Task: estimate the HSE result for GaIn2Ir (#141).
Answer: calculated least direct gap 0.74 eV, calculated band gap with spin-orbit coupling 0.73 eV and calculated least direct gap with spin-orbit coupling 0.79 eV

Task: estimate the r2SCAN+rVV10 result for Ge3SbTe6 (#11).
Answer: volume 29.7 Å³/atom